First-principles data

## orthorhombic calcium tin fluoride Ca3SnF2 (Cmcm), silver-on-calcium substitution (4-fold site), 1 in every 12 substituted
DFT-r2SCAN results
substitutional energy: 3.0 eV

## trigonal tantalum disilicide (P3_112), molybdenum-on-silicon substitution, 1 in every 18 substituted
PET-OMat-S (machine-learned potential) results
substitutional energy: 1.9 eV

## rhombohedral IGZO (R3m), strontium-on-indium substitution, 1 in every 4 substituted
DFT-PBEsol results
substitutional energy: -0.3 eV

## Be2Sn2P3As (C2), Si substituting for Sn, 1 in 12
DFT-HSE06 results
substitutional energy: -0.3 eV